First-principles data

monoclinic ZrO2, Ti–Si complex (Ti_Zr–Si_Zr), charge -1, spin 1/2, about C1 symmetry, nucleus: Zr with 7 O at 2.06 to 2.29 Å, 3.34 Å from the atom with the most spin
functional: PBEsol on HSE06 geometries
remark: not checked against measurements
e²qQ/h (⁹¹Zr): -21.6 MHz

ordered Hf0.5Zr0.5O2 in Pc, Si–N complex (Si_Hf–N_O), polar orthorhombic phase, Hf and Zr in alternate (001) planes, charge 0, spin 1/2, on the O site with 2 Hf and 1 Zr at a mean 2.11 Å, about C1 symmetry, nucleus: Zr with 6 O at 2.11 to 2.31 Å and 1 N at 2.32 Å, 2.32 Å from the atom with the most spin
functional: HSE06
remark: this charge is never the stable one
e²qQ/h (⁹¹Zr): -31.8 MHz
asymmetry parameter η: 0.72
Voronoi atomic spin population ρ: -0.008 electrons
local s-channel spin population (PAW-sphere projection): -0.003 electrons
PAW-sphere p spin population of the atom: -0.001 electrons
integrated d spin density inside the atomic PAW sphere: -0.007 electrons